Within r2SCAN+rVV10, a free-standing α-Ga2O3(0001) slab (corundum, R-3c) with 6 cation layers (indexed on a 5.0 × 5.0 × 13.4 Å cell, with 1 H2O taken up on each face per 22 Å² cell) (remark: not checked against measurements) is found to have a σ_surf along the 4.99 Å cell vector (tension-positive convention) of -1.10 N/m, a surface stress perpendicular to the 4.99 Å cell edge (tensile positive) of -1.87 N/m and a magnitude of the shear component of the surface stress along the 4.99 Å axis of 0.22 N/m.